Calculated properties

When In2Al3NAs4 [Cm] is calculated with PBE, the lowest optical phonon at the zone centre (negative if imaginary) is 55.69 cm⁻¹. We ran MACE-MPA-0 (machine-learned potential) on Ca2TiMnO6 [P4/mmm] (remark: not the ground state) and found that its lowest optical phonon at the zone centre (negative if imaginary) is -70.44 cm⁻¹. When MoRu [P-6m2] (-0.8% isotropic strain within the (0001) plane) is calculated with PET-MAD-S 1.6 (machine-learned potential), the lowest optical phonon at the zone centre (negative if imaginary) is 114.3 cm⁻¹. We ran r2SCAN on WNi [P4/mmm] (-1.6% isotropic strain within the (001) plane) and found that its lowest optical phonon at the zone centre (negative if imaginary) is 173.8 cm⁻¹. When SnSi3C4 [P-43m] (-1.2% [111] uniaxial strain) is calculated with PBEsol, the lowest optical phonon at the zone centre (negative if imaginary) is 216.9 cm⁻¹, the mean electronic relative permittivity is 8.012 and the long-wavelength refractive index (mean over directions) is 2.830. We ran MACE-MPA-0 (machine-learned potential) on Zn2Ta2O7 [Fd-3m] and found that its lowest optical phonon at the zone centre (negative if imaginary) is -125.1 cm⁻¹. We ran PBEsol on Zn2SSe [P3m1] and found that its lowest optical phonon at the zone centre (negative if imaginary) is 59.58 cm⁻¹. When CdInGaS4 [P222] is calculated with PBEsol+D3(BJ), the lowest optical phonon at the zone centre (negative if imaginary) is 57.91 cm⁻¹. We ran PBEsol+D3 on AgAuS [Cmcm] and found that its lowest optical phonon at the zone centre (negative if imaginary) is 27.62 cm⁻¹. We ran SevenNet-0 (machine-learned potential) on TaNb3W4Mo4 [Cm] and found that its lowest optical phonon at the zone centre (negative if imaginary) is 66.39 cm⁻¹. When Hf2SnGeO8 [Immm] (P = 2.5 GPa) is calculated with MACE-MPA-0 (machine-learned potential), the lowest optical phonon at the zone centre (negative if imaginary) is 61.27 cm⁻¹. When Ga4Te2SeS [Cm] is calculated with PET-OMAD-S+D3(BJ) (machine-learned potential), the lowest optical phonon at the zone centre (negative if imaginary) is 47.55 cm⁻¹. When In2S3 [R-3m] (-0.75% isotropic strain within the (0001) plane) is calculated with r²SCAN+rVV10, the lowest optical phonon at the zone centre (negative if imaginary) is -75.89 cm⁻¹. We ran MACE-MPA-0 (machine-learned potential) on GaInAl2N4 [P2/m] and found that its lowest optical phonon at the zone centre (negative if imaginary) is 96.70 cm⁻¹. We ran SevenNet-l3i5+D3(BJ) (machine-learned potential) on Fe2P-type BaCl2 (-1.5% [11-20] uniaxial strain) and found that its lowest optical phonon at the zone centre (negative if imaginary) is 37.40 cm⁻¹. We ran rev-vdW-DF2 on WMoTe4 [P-6m2] (P = 4.5 GPa) and found that its lowest optical phonon at the zone centre (negative if imaginary) is 36.39 cm⁻¹.